hydroxylated (001) surface of anatase TiO2 with 4.7 terminal OH groups per nm², surface O atom (bonded to Ti, and to Ti of the adsorbate; 0.1 Å above the adsorbate-free surface's top heavy atom; one of 2 alike) beside the adsorbed product of the step (O)2Ti(NMe2)2* + H2O → (O)2Ti(NMe2)(OH)* + HNMe2 (earlier: Ti(NMe2)4 binds at O-H and loses NMe2 as HNMe2, then the grafted group loses NMe2 as HNMe2 to another O-H), 0.78 nm⁻² coverage | r2SCAN+rVV10 (remark: the real surface's full reconstruction is left out; one NMe2 had taken a further hydrogen beforehand, which the equation doesn't show; the product may have lower forms) | bond length O-Ti 1.84 Å | bond length O-Ti (to the adsorbate) 1.76 Å
orthorhombic Ag3Sn [Pmmn], D0a, b < c < a, (010)[100] shear, other stress components relaxed | DFT-PBEsol (remark: not checked against measurements) | engineering shear strain at the peak stress 12 %
cleavage of SiH3Cl* into SiH2Cl* + H* on a NbSi2(10-12) slab terminated by Si and pre-covered by 3.9 N(CH3)2 per nm², A = 1.53 nm² | rev-vdW-DF2 (remark: this method missed its lab check on clean surfaces' barriers; an adsorbed state may be short-lived; the layer rearranges into a higher form than its reference, and a lower one may exist) | activation barrier from the adsorbed reactant 0.13 eV
interstitial H near the interface of amorphous La2O3 on amorphous HfO2, 3.8 Å into the amorphous HfO2 from interface 1, bonded to 1 O at charge +1, bonded to 2 Hf + 2 La at charge -1 | TASK (remark: one site in one model; a metastable level in HSE06; its depth differs with its charge; the same calculation in HSE06 missed its lab check) | transition level above valence band of amorphous La2O3 (+1/0) 4.60 eV | transition level above valence band of amorphous La2O3 (0/-1) 0.32 eV
H-transfer step from adsorbed CHC(O)O to the Rh(100) surface, CHC(O)O* → CC(O)O* + H* | rev-vdW-DF2 | C-H distance in the transition state (breaking bond) 1.40 Å | magnitude of the transition state's imaginary frequency (rigid slab) 309 cm-1 | net Bader charge on the adsorbate in the transition state -0.79 e | zero-point correction to the forward barrier -0.16 eV
amorphous In-Ga-Zn oxide (In:Ga:Zn = 3:1:1), O atom (bonded to 2 In and 1 Ga; 3.90 Å from the defect) at an O vacancy (charge 0; the missing O was bonded to 2 In and 2 Zn; nearest metals Zn at 1.4 Å, Zn at 1.5 Å, In at 2.4 Å, In at 2.6 Å and Zn at 3.6 Å) | DFT-r2SCAN (remark: such values missed their lab check; a learned potential made the glass) | quadrupole coupling C_Q of ¹⁷O 6.06 MHz | field-gradient asymmetry η 0.27
reactant complex of the gas-phase abstraction Cu(Me-amd) + CH3 → Cu(CH3NC(CH2)NCH3) + CH4, doublet; Me-amd: N,N'-dimethylacetamidinate | ωB97X-D3(BJ) | C-H distance (bond that the reaction breaks) 1.10 Å | C-H Mayer bond order (bond that the reaction breaks) 0.95 | C-H distance (bond that the reaction forms) 6.07 Å | C-H Mayer bond order (bond that the reaction forms) 0.00
vitreous SrTiO3, reaction Sr-O + H2 → Sr-H + H-O of one molecule with one Sr-O bond, for one 2.55 Å bond chosen for a low-energy transition state, attacked Sr bonded to 8 O, leaving O bonded to 2 Ti and 2 Sr at 99°, 118° and 155° to that bond | r2SCAN on r2SCAN+rVV10 geometries (remark: barely checked against measurements; a learned potential made the glass; other bonds change too; probably about 0.2 eV too low, to judge by coupled cluster on molecules; the search is unsure in glasses with a metal; reducing the cations instead may be far more favourable; the attacked bond doesn't fully break) | transition-state energy (relative to the free gas and the empty glass) 0.56 eV | activation barrier (from the molecule's lowest state beside the bond) 0.14 eV
V-substituted 4H-SiC (P63mc, dopant concentration 7.6×10²⁰ cm⁻³, 1.56% of Si positions), neutral dopant in a periodic supercell, quasi-cubic site with 4 C neighbors, undoped r2SCAN lattice parameters, C_s site symmetry, without SOC | DFT-r2SCAN (remark: not checked against measurements; another form is close in energy, and other methods may prefer it) | theoretical mean energy of the lowest majority-spin V d level in the gap (above the valence band edge) 1.11 eV | theoretical bottom of the lowest majority-spin V d level in the gap (above the valence band edge) 1.08 eV | theoretical top of the lowest majority-spin V d level in the gap (above the valence band edge) 1.15 eV | filling of the lowest majority-spin V d level in the gap 100 % | share on V of the lowest majority-spin V d level in the gap 82 %
dissociation of adsorbed CO into C and O adatoms on Ru(0001) with 11.8 preadsorbed F atoms per nm², A = 1.02 nm² | r2SCAN+rVV10//rev-vdW-DF2 (remark: not checked against measurements) | reaction energy (each species adsorbed separately) 1.62 eV
a-GaZnO (Ga:Zn = 1:2), 10 O atoms (those within 4 Å of the defect) at interstitial H (charge -1; as H on metal; nearest metals Ga at 1.7 Å, Zn at 1.7 Å, Ga at 2.6 Å, Zn at 2.9 Å and Zn at 3.3 Å) | DFT-r2SCAN (remark: not checked against measurements; a learned potential made the glass; usually not the lowest form at this charge; without the cell's charged background, about 0.2 eV higher per unit of positive charge) | mean initial-state O 1s binding-energy shift (relative to the same atoms without the defect) 0.13 eV
gas-phase ligand exchange Ni(acac)2 + SiH3N(CH3)2 → Ni(N(CH3)2)(acac) + SiH3OC(CH3)(CHC(CH3)(O)), acac: acetylacetonate | transition-state theory with Eckart tunneling on ωB97M-V//ωB97X-D3(BJ) (remark: not checked against measurements; a ground state's spin is unsure; a far lower saddle may exist) | log10 of the reaction probability per collision (100 °C, high-pressure limit) -16.7 | log10 of the reaction probability per collision (200 °C, high-pressure limit) -13.3 | log10 of the reaction probability per collision (300 °C, high-pressure limit) -12.0 | log10 of the reaction probability per collision (400 °C, high-pressure limit) -11.4
rutile tin dioxide, Mo_Sn defect, charge +1, spin 1/2, about D2h symmetry, nucleus: Sn with 6 O at 2.06 to 2.11 Å, 3.73 Å from the atom with the most spin, mean of 4 alike | DD-PBE0 on HSE06 geometries | net spin on the atom (in its Voronoi cell) 0.004 electrons
InGaZnO4 (amorphous, low density, 4.75 g/cm³), O atom (neighbours Ga at 1.89 Å (which has 5 O), Zn at 1.97 Å (4 O), In at 2.04 Å (5 O)), melt-quench model no. 7, without defects, 1 eV smearing, energy calibration from the experimental ZnO peak position | r2SCAN with half a core hole (remark: such values missed their lab check; a learned potential made the glass) | onset of the O K-edge absorption (where the cross-section reaches 0.25 Mb) 531.85 eV | centroid of the O K-edge absorption (over 528 to 548 eV) 539.28 eV | peak energy of the O K-edge absorption (1st of 3 peaks) 535.1 eV | peak energy of the O K-edge absorption (2nd of 3 peaks) 539.5 eV | peak energy of the O K-edge absorption (3rd of 3 peaks) 544.5 eV
cubic iridium (Ir) [Fm-3m], cleavage along a (111) plane doped with Pb at Ir sites, lead sheet concentration 3.91/nm², equivalent to 1 in every 4 primitive planar cells, neutral supercell, split at an interlayer distance of 2.22 Å | r2SCAN+rVV10 on r2SCAN geometries (remark: not checked against measurements) | relaxed work of separation (both faces together) 3.83 J/m²
reaction TiCpCl3(g) + 7/2 SiH3N(CH3)2(g) → TiSi2(s) + CpH(g) + 7/2 CH3NCH2(g) + 3/2 SiCl2(g) + 13/2 H2(g) | ωB97M(2) with measured sublimation enthalpies and rev-vdW-DF2's formation energy of the solid (remark: the same calculation in ωB97M-V missed its lab check) | reaction enthalpy at 298 K 7.33 eV
a-InGaO (In:Ga = 1:5), O atom (bonded to 1 In and 3 Ga; 3.78 Å from the defect) at interstitial H (charge +1; as a hydroxyl; nearest metals Ga at 2.3 Å, In at 2.4 Å, Ga at 2.5 Å, In at 2.7 Å and Ga at 2.8 Å) | HSE06 on r2SCAN geometries (remark: such values missed their lab check; a learned potential made the glass; the sign means little, as η is near 1) | quadrupole coupling C_Q of ¹⁷O 2.50 MHz
monoclinic zirconia, Ga_Zr–Ta_Zr, charge -1, spin 1/2, about C1 symmetry, nucleus: O with 1 Ta at 2.02 Å and 2 Zr at 2.11 to 2.15 Å, 2.02 Å from the atom with the most spin | DFT-HSE06 | isotropic ¹⁷O hyperfine coupling a 3.56 MHz | axial ¹⁷O hyperfine coupling b (A∥ = a + 2b) -2.70 MHz | quadrupole coupling eQVzz/h of ¹⁷O -1.53 MHz | field-gradient asymmetry η 0.47 | net spin on the atom (in its Voronoi cell) 0.025 electrons
a-InZnO (In:Zn = 1:3), O atom (bonded to 2 In and 1 Zn at 1.94 to 2.14 Å), sample 5, generated by quenching, no defect introduced | r2SCAN with semicore states (remark: such values missed their lab check; a learned potential made the glass; the sign means little, as η is near 1) | quadrupole coupling C_Q of ¹⁷O 3.80 MHz
wurtzite aluminum nitride [P63mc], C_N–C_N, charge -1, spin 1/2, about Cs symmetry, nucleus: Al with 3 N at 1.90 to 1.91 Å and 1 C at 1.96 Å, 4.71 Å from the atom with the most spin | DD-PBE0 on HSE06 geometries | net spin on the atom (in its Voronoi cell) 0.049 electrons
SiO2 on Si3N4, added Al atom (bonded to 3 N at 1.84 to 1.91 Å; 2.1 Å into the amorphous Si3N4 from the interface) at a Si dangling bond (backed by three N) with Al in place of the Si (charge -1; spin moment 1 μB; 2.1 Å into the amorphous Si3N4 from the interface) in a stack | r2SCAN ΔSCF on HSE06 geometries (remark: atoms' shifts narrowly missed their lab check; one small model of the interface; the mean of any spin-split line) | core-level Al 2p binding energy (from the valence band maximum of amorphous Si3N4, calibrated to one measured line) 71.58 eV
clean InP(110), Cl atom (in Cl3Si; bonded to Si; Cl-Si 2.06 Å; one of 2 alike) of the adsorbed product of the step Si2Cl6 → SiCl3* + SiCl3* (SiCl3 = trichlorosilyl), 0.68 nm⁻² coverage | r2SCAN on r2SCAN+rVV10 geometries (remark: the product may have lower forms) | Bader charge of Cl (ground state) -0.74 e | Bader charge of Cl (with the core hole, counting its charge) 0.00 e | adsorbate's gain of Bader electrons with the core hole (which overstates the charge transfer) 0.30 | range of the initial-state Cl 2p3/2 shifts over the like atoms (highest less lowest) 0.08 eV
bare zinc-blende ZnS(110), etch step COF2(g) → COF (on 1 S) + F (on 1 Zn) (COF2 breaking its C-F bond), 1.22 nm² cell | transition-state theory on ωB97M-V//r2SCAN+rVV10 (remark: not checked against measurements; a lower path may exist) | log10 of the rate of crossing the barrier in s⁻¹ (from the gas at 1 Torr, per free site, 25 °C) -10.0 | log10 of the rate of crossing the barrier in s⁻¹ (from the gas at 1 Torr, per free site, 250 °C) -5.3 | log10 of the rate of crossing the barrier in s⁻¹ (from the gas at 1 Torr, per free site, 600 °C) -2.6 | log10 of the rate constant of crossing the barrier in s⁻¹ (from the adsorbed state, 25 °C) -7.5 | log10 of the rate constant of crossing the barrier in s⁻¹ (from the adsorbed state, 250 °C) 0.8 | log10 of the rate constant of crossing the barrier in s⁻¹ (from the adsorbed state, 600 °C) 5.2
tetragonal ruthenium dioxide (RuO2) [P42/mnm], rutile-type, [001] uniaxial tension, all other stress components relaxed | RPBE | true tensile stress (at 1% tensile strain) 3.81 GPa | true tensile stress (at 2.5% tensile strain) 9.53 GPa | true tensile stress (at 5% tensile strain) 18.7 GPa | true tensile stress (at 7.5% tensile strain) 27.0 GPa | true tensile stress (at 10% tensile strain) 33.9 GPa | true tensile stress (at 12.5% tensile strain) 39.4 GPa